r²SCAN+rVV10 predicts that the GaN(0001) surface precovered with 3/4 ML OH and 1/4 ML H₂O atop Ga, with 1.9 HCl per nm² then adsorbed (surface unit cell of 1.05 nm²) (remark: a rebuilt layer, which a real surface needn't reach; from a provisional projection; the polar slab has an unscreened field; the starting surface has a lower form) has an ICOHP_avg,before of retained N–Ga back bonds for surface N that ends up bonded to 1 added H of -5.75 eV and a final-state average ICOHP of the unbroken back bonds to Ga of surface N atoms having 1 added H neighbours of -5.59 eV.
r²SCAN+rVV10 predicts that the restructured bare (010) surface of β-Ga₂O₃ following adsorption of 20.4 hydrogen atoms per square nanometer (surface unit cell of 1.37 nm²) (remark: a rebuilt layer, which a real surface needn't reach; from a provisional projection) has an ICOHP_avg,before of retained O–Ga back bonds for surface O that ends up bonded to 1 added H of -4.95 eV and a final-state average ICOHP of the unbroken back bonds to Ga of surface O atoms having 1 added H neighbours of -4.75 eV.
r²SCAN+rVV10 gives OH-terminated a-InGaZnO₄ with 0.9 HF/nm² adsorbed (rearranged structure) (surface unit cell of 1.16 nm²) (remark: from a provisional projection; one patch of a glass that a learned potential made) an ICOHP_avg,before of retained O–Ga back bonds for surface O that ends up bonded to 1 added H of -7.04 eV and a final-state average ICOHP of the unbroken back bonds to Ga of surface O atoms having 1 added H neighbours of -4.93 eV.